Simulation summary

rev-vdW-DF2 predicts that the band of the rock of NH2 bonded to Hf and Si (one mode per cell) at the reacting site after the step N-H* + HfCl4 → N-HfCl3* + HCl on dimerized Si(100)-(2×1) slab with one Si–NH2 and one Si–H bond per dimer (all Si–NH2 on the same side of the row) (computational cell 1.2 nm² in area) (remark: not checked against measurements; the product may have lower forms) has an infrared band strength per cell for out-of-plane polarisation of 0.0 km/mol.